Calculated properties

At the optB88-vdW//rev-vdW-DF2 level, the breakup of an adsorbed B2 molecule into 2 surface-bound boron atoms on the Si-terminated (112) face of MoSi$_2$ in its tetragonal structure (remark: the same calculation in rev-vdW-DF2 missed its lab check; the surface itself rearranges; the barrier may be far too high, as the path may not begin at the reactant's lowest pose; only an estimate, as no saddle converged) shows an activation barrier from the adsorbed reactant of 1.02 eV.
At the ωB97M-V//ωB97X-D3(BJ) level, the NiCl⁺ + Cl + 2e⁻ channel in electron ionization of gaseous NiCl$_2$ (remark: not checked against measurements) shows a thermochemical threshold energy at 0 K of 12.96 eV.
According to RPBE, Be at the Al position in B2 nickel monoaluminide [#221] (remark: not checked against measurements) has an isotropic principal value of the elastic dipole (positive if it expands the crystal) of -5.2 eV.
At the ωB97M-V//r²SCAN+rVV10 level, the reaction OctSH → C8H17S* + H* (by S-H scission, opening one of the surface's Si-O bonds; OctSH = 1-octanethiol) on amorphous SiO2 with 4.1 OH per nm² (2.90 nm² cell) (remark: r2SCAN+rVV10 missed its lab check on barriers; a lower path may exist; one patch of a glass that a learned potential made; the slab has a lower form) shows an activation barrier (from the adsorbed state) of 1.97 eV and a transition-state energy (relative to the separated reactants) of 0.93 eV.
At the LAK ΔSCF on r²SCAN geometries level, the metal atom (of those within 4 Å) whose 1s level changes most at an O vacancy (charge +2) in amorphous InGaZnO4 (cooled at 3 K/ps) (remark: not checked against measurements; a learned potential made the glass; without the cell's charged background, about 0.2 eV higher per unit of positive charge; some sites aren't minima in HSE06; some sites include a lasting rearrangement of the glass) shows a core-level Ga 2p binding-energy shift (relative to its element's mean in the defect-free film, mean over 6 sites where that is Ga) of 0.40 eV, a core-level Ga 2p binding-energy shift (relative to its element's mean in the defect-free film, lowest of 6 sites where that is Ga) of -0.44 eV and a core-level Ga 2p binding-energy shift (relative to its element's mean in the defect-free film, highest of 6 sites where that is Ga) of 0.91 eV.
According to r²SCAN+rVV10, Mg-doped polar orthorhombic ZrO$_2$ (Pca2₁) with Mg on 3.12% of cation sites and charge-compensating vacancies on 1.56% of O sites (film orientation (111), biaxial strain -1%, one Zr$_{31}$MgO$_{63}$ SQS, switching path: uniform, via Pbcm, oxygen through the cation planes) (remark: this method missed its lab check; real films switch at far lower fields) has an intrinsic coercive field from the path's steepest slope (forward) of 13.4 MV/cm and an intrinsic coercive field from the path's steepest slope (backward) of 13.5 MV/cm.
At the transition-state theory on r²SCAN+rVV10 level, the reaction [C6H13S]* + MoO2Cl2 → Cl* + [C6H13S]MoO2Cl at a full inhibitor layer of hexanethiol (bound by HexSH + OH* → C6H13S* + H2O; 4.5 per nm²), less one molecule per cell, on amorphous Al$_2$O$_3$ film surface with an areal OH density of 7.2/nm² (in-plane cell area 1.11 nm², pressure of the gas 10 Pa) (remark: not checked against measurements; from a constrained structure, not a true saddle; one patch of a glass that a learned potential made; the products lie above the transition state; the slab has a lower form; the top may be a constrained point on the way into the layer; with estimated vibrations) shows a Arrhenius activation energy of the reaction from the adsorbed state (400 °C) of 0.64 eV, a log10 of the prefactor of the reaction from the adsorbed state in s⁻¹ (400 °C) of 12.4, a log10 of the rate constant of the reaction from the adsorbed state in s⁻¹ (400 °C) of 7.6 and a log10 of the reaction probability per collision (400 °C) of -5.8.
According to HSE06, a-Al$_2$O$_3$/a-InGa$_3$Zn$_2$O$_8$ interface with a nearby oxygen vacancy (0.3 Å deep in the a-InGa$_3$Zn$_2$O$_8$ layer measured from interface 1, bonded to 1 Al, 1 Ga and 1 Zn) (remark: one site in one model; one charge is only metastable; the glass itself may hold the carrier; includes a wider rearrangement of the stack; not converged with the cell's size; a lower structure may be missing; this method missed its lab check) has a transition level above valence band of amorphous Al2O3 (+2/0) of 2.66 eV and a transition level below conduction band of amorphous Al2O3 (+2/0) of 2.78 eV.